| Compound | Space group | Case | Functional | Remark | Result | experiment |
|---|---|---|---|---|---|---|
| beta-Sn3N4 | - | - | DFT (PBE) | - | lattice constant a 8.939 Å; lattice constant c 3.471 Å; density 5.698 g/cm³; mean distance to the nearest neighbour 2.051 Å; shortest distance from N to its first shell of neighbours 2.048 Å; longest distance from N to its first shell of neighbours 2.078 Å | Sn3N4 (γ, spinel, Fd-3m): density 7.42 g/cm³ |
| Pd2Ge | P63/mmc | at 4.5 GPa | BLYP | - | density of states within about 0.2 eV of the Fermi level 0.532 states/eV per atom | - |
| InGa2AsSb2 | Cm | - | DFT (PBEsol) | - | shortest distance from Sb to its first shell of neighbours 2.613 Å; longest distance from Sb to its first shell of neighbours 2.811 Å | - |
| CaSi6 | Cmcm | - | PET-OMat-S (machine-learned potential) | - | lowest optical phonon at the zone centre (negative if imaginary) 49.23 cm⁻¹ | - |
| Mg4CuO5 | R-3m | - | r2SCAN meta-GGA | doubtful: it includes the strain energy of another functional's geometry | formation energy -2.45 eV per atom | - |
| PtAs2 | I4/mmm | - | rSCAN | - | density of states within about 0.2 eV of the Fermi level 0.425 states/eV per atom; mean Fermi velocity 7.197 10⁵ m/s | - |
| Sr2ZrNbO6 | P4/mmm | - | DFT (PBEsol) | doubtful: it includes the strain energy of another functional's geometry | formation energy -3.10 eV per atom | - |
| CoCu | R-3m | - | DFT (PBEsol) | - | density of states within about 0.2 eV of the Fermi level 0.981 states/eV per atom; mean Fermi velocity 3.419 10⁵ m/s; spin polarisation near the Fermi level -64.80 %; largest spin moment on one atom 1.541 μB; energy relative to the Cmmm structure -55.95 meV/atom | - |